{"compound": "NbVGeC", "space_group": "P-3m1", "method": "r2SCAN", "formation energy [eV per atom]": -0.5}
{"compound": "SrLaCoO4", "space_group": "C2", "method": "r²SCAN+U", "formation energy [eV per atom]": -2.7}
{"compound": "NiVO(PO4)", "space_group": "C2/c", "method": "r2SCAN", "formation energy [eV per atom]": -2.2}
{"compound": "Ti2Al3C4", "space_group": "P63/mmc", "method": "r2SCAN", "formation energy [eV per atom]": -0.5}
{"compound": "AlSi4C4N", "space_group": "I-4", "method": "r²SCANh", "formation energy [eV per atom]": -0.4}
{"compound": "Co8O2(AsO6)(AsO4)2", "space_group": "P-1", "method": "r²SCAN+U", "formation energy [eV per atom]": -1.4}
{"compound": "Ca2CoFeO6", "space_group": "P2_1/c", "method": "r²SCAN+U", "formation energy [eV per atom]": -2.1}
{"compound": "Co2Pd2Pt", "space_group": "I4/mmm", "method": "r2SCAN", "formation energy [eV per atom]": -0.1}